Task: estimate the GGA-PBE result for SrHfCO [R3m] (-2.4% biaxial strain in the (0001) plane).
Answer: lattice constant a 3.346 Å, lattice constant c 18.07 Å, density 8.359 g/cm³, mean distance to the nearest neighbour 2.340 Å, shortest distance from Hf to its first shell of neighbours 2.198 Å and longest distance from Hf to its first shell of neighbours 2.400 Å

Task: estimate the SevenNet-0 (machine-learned potential) result for MgZnNI [R3m].
Answer: formation energy -0.31 eV/atom

Q: What does r²SCAN give for niobium molybdenum oxide (Nb3MoO8) [Cmmm, #65] ((100) biaxial strain, ε = -1%)?
A: The density of states within about 0.4 eV of the Fermi level is 0.267 states/eV per atom, the spin polarisation near the Fermi level is -29.11 %, the largest spin moment on one atom is 1.964 μB, the energy relative to the unstrained cell is 4.997 meV/atom and the mean in-plane stress, positive in tension is -6.226 GPa.

Task: estimate the GGA-PBEsol result for molybdenum antimonide (MoSb) [P-6m2, #187].
Answer: volume 19.3 Å³/atom

Q: What does r²SCAN give for ruthenium nickel germanide (RuNiGe4) [R-3m, #166] ((10-10) biaxial strain, ε = -1%)?
A: The volume is 15.9 Å³/atom.

Task: estimate the WC result for CoPtFe2 [Pmmm].
Answer: density of states within about 0.2 eV of the Fermi level 1.013 states/eV per atom, mean Fermi velocity 3.024 10⁵ m/s, spin polarisation near the Fermi level -62.05 % and largest spin moment on one atom 2.750 μB

Task: estimate the HSE06@PBE result for a 2D sheet of Sn3Se5S.
Answer: calculated band gap 1.51 eV

Q: What does GGA-PBE give for MnPtAl4 [I4/mmm]?
A: The density of states within about 0.2 eV of the Fermi level is 0.394 states/eV per atom.

Task: estimate the GGA-PBEsol result for In2GaAlAs3P [Cm] (-1.2% biaxial strain in the (001) plane).
Answer: lattice constant a 13.47 Å, lattice constant b 4.068 Å, lattice constant c 7.182 Å, density 4.975 g/cm³, mean distance to the nearest neighbour 2.444 Å and shortest distance from P to its first shell of neighbours 2.359 Å

Q: What does SCAN give for delta-NbN (remark: doubtful)?
A: The density of states within about 0.2 eV of the Fermi level is 0.424 states/eV per atom.

Task: estimate the GGA-PBEsol result for BaCdF2Cl2 [R-3m, #166] (in the BaHgF2Cl2 lattice).
Answer: mean distance to the nearest neighbour 2.433 Å

Task: estimate the GGA-PBE result for Sc5N4P [C2/m] (-0.5% uniaxial strain along [010]).
Answer: density of states within about 0.2 eV of the Fermi level 0.091 states/eV per atom, energy relative to the unstrained cell 0.299 meV/atom and uniaxial stress, positive in tension -1.415 GPa